DFT results

* SrMgCdAs₂O₈ (No. 146): DFT (PBEsol) (remark: doubtful: the cell and its end members may not have kept one structure) energy relative to the composition-weighted average of SrMg₂As₂O₈ and SrCd₂As₂O₈ in their R3̄ forms 16.79 meV/atom